{"compound": "Li2Sr6SbAsO12", "space_group": "No. 148", "system": "(11-20)-plane biaxial strain: +1.6%, cell clamped out of plane", "method": "GGA-PBEsol", "remark": "doubtful", "harmonic mean of the directional hole effective masses [m_e]": 2.168}
{"compound": "CoPt2Cu", "space_group": "No. 10", "method": "GGA-PBE", "density of states within about 0.2 eV of the Fermi energy [states/eV per atom]": 1.155, "mean Fermi velocity ⟨vF⟩ [10⁵ m/s]": 2.958, "electron spin polarization in an energy window around EF [%]": -66.11, "maximum atom-resolved spin moment [Bohr magnetons]": 1.884}
{"compound": "TaNbCo4", "space_group": "R-3m", "system": "-3% uniaxial strain along [1-100]", "method": "GGA-PBEsol", "cell volume per atom [Å^3/atom]": 12.0}
{"compound": "MgZnO2", "space_group": "No. 156", "system": "(0001) plane strained biaxially by +1%", "method": "rigid-ion Morse (force field)", "cell volume per atom [Å^3/atom]": 11.9}